Within r2SCAN+rVV10, BaAgSb (space group P6̄m2) is found to have a formation enthalpy of -0.9 eV per atom.
Cs₃Ag₂PuBr₉ (space group P3̄m1) was studied in r2SCAN+U, where its Pu-site μ_spin magnitude (incl. SOC) equals 4.33 Bohr magnetons and its net spin magnetic moment including spin–orbit interaction equals 3.92 μB per formula unit.
TbNi(SO₄)(OH)₃ (space group P2₁2₁2₁) was studied in r2SCAN+U shifted to the HSE06 gap, where its refractive index along the a axis at 589 nm equals 1.70, its refractive index n along [010] at λ = 589 nm equals 1.70 and its refractive index for 589 nm light polarised parallel to the c-axis equals 1.69.
Within r²SCAN, Hf₂Pt₃ (space group I4/mmm) is found to have a mean Hf Bader volume of 12.3 Å³ and a mean Pt Bader volume of 21.2 Å³.
Within r2SCAN+rVV10, HfHTeCl (space group R3m) is found to have a DOS effective mass md* of the conduction band of 2.6 m₀, an effective density of states at the conduction band edge at room temperature of 1e+20 cm⁻³, an energy separation between the two lowest conduction bands of 0.45 eV, an effective mass of holes of 0.93 m₀, a valence band DOS mass of 3.1 m₀ and a hole effective density of states (Nv) at room temperature of 1.4e+20 cm⁻³.
Y₂TiPt₃Al₄ (space group P4̄m2) was studied in r²SCAN, where its Drude plasma frequency equals 3.96 eV, its square root of the mean-square Fermi velocity equals 4.03 ×10⁵ m/s, its product of electrical resistivity ρ and carrier mean free path λ equals 13.7 ×10⁻¹⁶ Ω m², its minimum plasma frequency equals 2.78 eV, its ħω_p (max) equals 4.43 eV and its resistivity × MFP along the best axis equals 11.4 ×10⁻¹⁶ Ω m².
Within r2SCAN+rVV10, La₄Bi₂PSe (space group P2/m) is found to have a La 5d partial density of states at the Fermi level per eV per La atom of 0.46, a La 4f partial density of states at the Fermi level per eV per La atom of 0.073, a Bi 6s partial density of states at the Fermi level per eV per Bi atom of 0.001, a Bi 6p partial density of states at the Fermi level per eV per Bi atom of 0.10, a P 3p partial density of states at the Fermi level per eV per P atom of 0.061 and a Se 4p partial density of states at the Fermi level per eV per Se atom of 0.040.
The 151Eu Mössbauer resonance in Cs₃Eu₂Cl₉ (space group P3̄m1) was studied in r2SCAN+rVV10, where its Eu isomer shift relative to EuF₃ equals 0.8 mm/s.